According to r²SCAN, LuMnSn₂ [Pbam] (remark: the magnetic order is undecided) has a largest local moment of 3.76 μB, a Js of 0.00 T, a magnitude of the spin polarization at the Fermi level of 0.00 % and an E(lowest non-FM order) − E(FM) of -2 meV per magnetic atom.

At the r²SCAN level, a neutral Hf vacancy (V_Hf) in ordered SrHf₀.₇₅Ti₀.₂₅O₃ [P1̄] shows a M_tot(with vacancy) − M_tot(pristine) of 0.00 μB.

Experiment gives Bi2GeO5 (orthorhombic, Cmc21) an optical gap of 3.35 eV (powder, nanostructure, from absorption edge near 370 nm, nanosheet microflowers, UV-vis diffuse reflectance). At the r2SCAN+rVV10 level, Bi₂GeO₅ [Cmc2₁] shows a calculated lowest direct bandgap of 3.14 eV.

According to r²SCAN, Ca₂₃NiHf₄O₃₂ [Cmmm] has a volume per atom of 14.2 Å^3/atom.

According to r²SCAN, Si as a dilute alloying solute in Nb₂B₃ [Cmcm] has a solution energy of Si relative to its pure element of 1.20 eV, a solution energy of Si at the solubility limit of 1.40 eV and a change in supercell volume due to one Si atom of 7.8 Å3.

At the HSE level, ZnScGaO₄ [P2₁/m] shows a calculated lowest direct bandgap of 4.38 eV and a calculated band gap including spin-orbit coupling of 4.14 eV.

At the r²SCAN level, LiTi₃Rh₄ [R3̄m] shows a G-modulus of 45 GPa and a modulus of elasticity of 124 GPa.

At the r²SCAN level, ordered Mg₀.₈Zn₀.₂O [C2/m] shows a calculated density of 4.32 g/cc, a decomposition energy (negative if stable) of 18 meV/atom and a cohesion energy of 4.94 eV atom⁻¹.

At the r²SCAN level, Zr₂TcIn [Fm3̄m] shows a calculated density of 8.28 g/cc, a decomposition energy (negative if stable) of 159 meV/atom, a cohesion energy of 5.31 eV atom⁻¹ and a DOS at the Fermi level of 0.52 per eV per atom.

According to HSE, Ba8La15RhO32 [R-3m] has a ΔHf of -3.12 eV atom⁻¹.

According to r2SCAN+rVV10, Sr-åkermanite (strontium magnesium disilicate) has a magnetic moment per atom of 0.00 μB/atom.

According to r2SCAN+rVV10, Cd₃Te₂Se [Imm2] has a magnetic moment per atom of 0.00 μB/atom.